DFT results

Calculations on RuAl2(111) deposited on HgCdTe2(100) [zincblende (110)] with r2SCAN+rVV10 yield an ideal work of separation of 1.38 J m⁻², a shortest interatomic distance across the interface of 2.49 Å and an interface dipole barrier of -0.15 eV.